compound	space group	system	experimental value	method	remark	result
gaseous SbMe2(OiPr)	-	name: isopropoxodimethylantimony	-	binary-encounter-Bethe (BEB) theory on G0W0 levels//ωB97X-D3(BJ)	not checked against measurements	electron-impact ionisation rate coefficient for Maxwellian electrons at kT = 2 eV 6.5e-16 m³/s; electron-impact ionisation rate coefficient for Maxwellian electrons at kT = 3 eV 4.9e-15 m³/s; electron-impact ionisation rate coefficient for Maxwellian electrons at kT = 5 eV 3.1e-14 m³/s; electron-impact ionisation rate coefficient for Maxwellian electrons at kT = 10 eV 1.6e-13 m³/s
α-Al₂O₃(0001) (hydroxylated, bridging OH: 15.3 nm⁻²)	-	band of the symmetric N-C stretch of CH3 bonded to N (mixed with the bend of OH bonded to two Al; rock of CH3 bonded to N; one mode per cell) at the reacting site before the step O-H* + O-SiMe2(NMe2)* → (O)2SiMe2* + HNMe2 (earlier: SiMe2(NMe2)2 binds at O-H and loses NMe2 as HNMe2), 1.4 nm² per periodic cell	-	r2SCAN+rVV10	not checked against measurements	I_IR per cell (E ⊥ surface) 16 km/mol
Cp overlayer on the (100) face of rhodium	-	slab cell with a surface area of 1.16 nm²	-	optB88-vdW//rev-vdW-DF2	not checked against measurements; a forced packing, past saturation	adsorbate formation energy averaged over the layer, 4.3 nm⁻², with chemical potentials set by CH₄(g) and H₂(g) 4.50 eV
2-atom cobalt nucleus on α-cristobalite SiO₂(101) bearing 4.9 single (non-geminal) silanols per nm²	-	lowest-energy structure found, unreacted with the surface	-	r2SCAN+rVV10	this method missed its lab check; the reference is hcp Co, though this method puts fcc lower	energy per metal atom referenced to the bulk phase of the metal 3.18 eV
HfO₂ (amorphous, 6.7 surface OH per nm²)	-	Zr atom (in C6H18N3Zr; bonded to 3 N, and to 3 O of the surface) of the adsorbed product of the step O-H* + Zr(NMe2)4 → O-Zr(NMe2)3* + HNMe2, adsorbed at a surface density of 0.84 × 10¹⁴ per cm²	-	PBEsol ΔSCF on r2SCAN+rVV10 geometries	not checked against measurements; one small patch, and a learned potential made the glass; the product may have lower forms; less sure for a transition metal in a compound	Zr 3d5/2 BE shift from Zr bonded to 4 N in gaseous Zr(NMe2)4 -0.35 eV
In-Ga-O in the amorphous phase (In:Ga at. ratio 1:5)	-	Ga atom (bonded to 4 O; 3.85 Å from the defect) at interstitial H (charge -1; as a hydroxyl; nearest metals Ga at 2.2 Å, Ga at 2.3 Å, Ga at 2.3 Å, Ga at 2.6 Å and Ga at 2.7 Å)	-	HSE06 on r2SCAN geometries	such values missed their lab check; a learned potential made the glass; metals trap two of the electrons, and in HSE06 such forms are almost never as stable as charge +1; includes a lasting rearrangement of the glass	⁷¹Ga NMR quadrupolar coupling parameter C_Q -17.0 MHz
interstitial O near the orthorhombic HfO₂(100)/amorphous SiO₂ interface	-	0.1 Å into the orthorhombic HfO2 from interface 1, bonded to 4 Hf at charge +1, bonded to 3 Hf at charge -2	-	DFT-r2SCAN	one site in one model; the defect moves or rebonds away from this site; its depth differs with its charge; the same calculation in HSE06 missed its lab check	effective U for charge state 0 1.55 eV; effective U for charge state -1 -1.16 eV
clean (111) surface of platinum	-	N atom (in C6H18N3Ti; bonded to 2 C and Ti, and to Pt of the surface; one of 2 alike) of the adsorbed product of the step Ti(NMe2)4 → Ti(NMe2)3* + NMe2*, adsorbed at a surface density of 0.94 × 10¹⁴ per cm²	-	PBEsol ΔSCF on r2SCAN+rVV10 geometries	its lab check passed, but had no case like this; the program warned about the relaxation's electronic state; the product may have lower forms	N 1s core-level binding energy relative to E_F (calibrated against one experimental peak) 398.61 eV
α-GaN	-	Li–B complex (Li_Ga–B_Ga), charge -2, atom: Li with 4 N at 2.01 to 2.14 Å, part of the defect	-	HSE06 ΔSCF on r2SCAN geometries	such values missed their lab check, which had only other elements	Li 1s binding energy minus that of lithium substituting for gallium in charge state -2 0.27 eV
the reaction Ru(dmbd)(CO)3* → Ru(CO)3* + dmbd* on Al-terminated RuAl(100) precovered with 14.9 Al per nm²	-	1.61 nm² cell, dmbd: 2,3-dimethylbutadiene	-	RPBE//rev-vdW-DF2	the surface itself rearranges; an adsorbed state may be short-lived; the barrier may be far too high, as the path may not begin at the reactant's lowest pose; the layer is metastable; only an estimate, as no saddle converged; further bonds break past the saddle; the reactant is unbound in this method, so this means little	forward activation barrier from the adsorbed reactant 0.34 eV
the aqueous equilibrium [MoO4]²⁻ + C7H6O3 ⇌ [MoO3(C7H4O3)(H2O)]²⁻	-	ligand, in any protonation state: salicylate	-	ωB97M-V/C-PCM//B3LYP-D4 with no outer waters	not checked against measurements, and ωB97M-V/SMD's mean absolute error on binding constants is 9.3 log units	log_10 K (25 °C) 1.4
BN	F-43m	B PKA, 4 N nearest neighbours, 184-atom supercell at 0 K, initial velocity ~3° from [100] and 53° from the vector to one of those neighbours, aimed to pass 0.2 Å from the B atom 3.6 Å ahead	-	r2SCAN molecular dynamics	-	maximum displacement of the primary knock-on atom after a recoil of 32.6 eV 2.73 Å; maximum displacement of the primary knock-on atom after a recoil of 35.7 eV 3.83 Å
Ga-Zn-O in the amorphous phase (Ga:Zn at. ratio 1:1)	-	Ga atom (with a share of the trapped electrons; neighbours O at 1.89, 1.93 and 1.98 Å; nearest metal Ga at 2.54 Å; 1.55 Å from the defect) at an O vacancy (charge 0; the missing O was bonded to 2 Ga and 1 Zn; nearest metals Ga at 1.5 Å, Ga at 1.7 Å, Zn at 2.5 Å, Ga at 3.5 Å and Ga at 3.8 Å)	-	HSE06 ΔSCF on r2SCAN geometries	not checked against measurements; a learned potential made the glass	Ga 2p core-level shift (CLS) from the mean Ga binding energy in the pristine film 0.03 eV
HfZrO₄	Pc	Mg–C complex (Mg_Hf–C_O), polar orthorhombic phase, Hf and Zr in alternate (001) planes, charge -1, spin 1/2, on the O site with 2 Hf and 1 Zr at a mean 2.11 Å, about C1 symmetry, nucleus: Zr with 7 O at 2.02 to 2.28 Å and 1 C at 2.54 Å, 2.54 Å from the atom with the most spin	-	PBEsol on HSE06 geometries	the isotropic part lacks core polarization	⁹¹Zr anisotropic hyperfine coupling constant b (A∥ = a + 2b) -1.07 MHz
reaction Si₂H₆* → SiH₃SiH₂* + H* on Si-terminated CoSi₂(111) precovered with 3.4 acac per nm²	-	1.49 nm² cell, acac: acetylacetonate	-	RPBE//rev-vdW-DF2	the layer has a lower arrangement that the search missed; the surface itself rearranges; the layer rearranges into a higher form than its reference, and a lower one may exist; the reactant is unbound in this method, so this means little	forward activation barrier from the adsorbed reactant 2.46 eV
(30-32)-oriented Co surface	P6₃/mmc	miscut from (10-11), no reconstruction, short first interlayer spacing on the terrace, second-lowest-energy step-edge termination (PBEsol), minimum coordination number 6 at Co	Co (Fm-3m): mean surface energy 1.95 J/m² (solid at melting point)	RPBE on rescaled PBEsol geometries	not checked against measurements	γ_surf 2.31 J m⁻²
aniline adsorbed on β-Si3N4(0001) with 6.0 Cl and 6.0 NH per nm²	-	coverage 0.67 × 10¹⁴ cm⁻², molecular state	-	r2SCAN+rVV10	not checked against measurements	adsorbate binding energy E_b (more negative = stronger binding) -0.41 eV
NO adsorbed on Mo(110) precovered with 10.7 CO per nm²	-	1.12 nm² cell	-	r2SCAN+rVV10//rev-vdW-DF2	the same calculation in rev-vdW-DF2 missed its lab check on clean surfaces	adsorption energy ΔE_ads (exothermic negative) -2.86 eV; adsorption energy difference from the bare surface (positive if weaker) 1.11 eV
3C-SiC	-	H–B complex (Hᵢ–B_C), 3C polytype, charge +1, spin 1/2, about C2v symmetry, nucleus: B with 1 H at 1.18 Å and 4 Si at 2.01 to 2.03 Å, part of the defect and with the most spin	-	DFT-HSE06	probably depends on the cell's size	¹¹B nuclear quadrupole coupling eQV_zz/h -0.99 MHz; nuclear quadrupole coupling asymmetry η 0.60; ∫(ρ↑ − ρ↓) dV over the atom's Voronoi cell 0.239 electrons; s-orbital spin population in the atom's PAW sphere 0.007 electrons; atomic p spin population ρ_p (PAW sphere) 0.150 electrons
amorphous In-Ga-Zn-O (In:Ga:Zn = 2:3:1)	-	O atom (bonded to 1 In and 2 Ga; 3.82 Å from the defect) at interstitial H (charge -1; as H on metal; nearest metals Ga at 1.9 Å, Ga at 2.0 Å, In at 2.0 Å, Zn at 2.6 Å and In at 3.3 Å)	-	DFT-r2SCAN	such values missed their lab check; a learned potential made the glass; usually not the lowest form at this charge	¹⁷O C_Q 3.92 MHz; asymmetry parameter of the nuclear quadrupole interaction 0.55
(110) face of bare tungsten	-	ordered monolayer of the carboxylic acid C12H22O2 (R-COOH → RCOO* + ½ H2, R = undec-10-enyl), surface density 4.04 molecules per nm², 2 in each cell	-	optB88-vdW on rev-vdW-DF2 geometries	not checked against measurements; noisy by about 0.05 eV	substrate work function before coating 5.07 eV
amorphous In-Ga-Zn-O (In:Ga:Zn = 3:1:1)	-	Zn atom (neighbours O at 1.94, 2.01 and 2.05 Å; H at 1.64 Å; nearest metal In at 3.10 Å; 1.64 Å from the defect) at an O vacancy with one H 4.0 Å away (charge -1; as H on metal; the missing O was bonded to 2 In and 2 Zn; the metals nearest to the vacant site are Ga at 1.6 Å, In at 1.6 Å, Zn at 2.1 Å, Ga at 3.2 Å and Zn at 3.4 Å)	-	DFT-r2SCAN	such values missed their lab check; a learned potential made the glass; it may ionize in a larger cell; metals trap two of the electrons, and in HSE06 such forms are almost never as stable as charge +1; the sign means little, as η is near 1	⁶⁷Zn quadrupole coupling constant (C_Q) 18.7 MHz; asymmetry parameter of the nuclear quadrupole interaction 0.93
V	Im-3m	Cl interstitial migration	-	RPBE + harmonic transition-state theory on rescaled r2SCAN geometries and vibrations	not checked against measurements; run without spin, though r2SCAN would give the crystal moments	log₁₀[D(100 °C)/(m² s⁻¹)] -15.8; log₁₀[D(400 °C)/(m² s⁻¹)] -11.8; log₁₀[D(800 °C)/(m² s⁻¹)] -9.9; effective activation energy of diffusivity, −k_B d(ln D)/d(1/T), at 400 °C 0.67 eV; log10 D_0 (D_0 in m²/s, T = 400 °C) -6.8
SiO₂/4H-SiC structure (polar faces) after nitridation	-	C atom (bonded to 1 H at 1.09 Å, 1 C at 1.70 Å and 2 Si at 1.85 Å; 4.1 Å from the defect's centre; 0.1 Å into the amorphous SiO2 from the interface at the Si face (0001) of 4H-SiC) at an O vacancy with added 2 H (charge +2; 1.3 Å into the amorphous SiO2 from the interface at the Si face (0001) of 4H-SiC) in a stack	-	HSE06 ΔSCF	atoms' shifts narrowly missed their lab check; one small model of the interface	XPS binding-energy shift of C 1s from the same atom's defect-free value 2.32 eV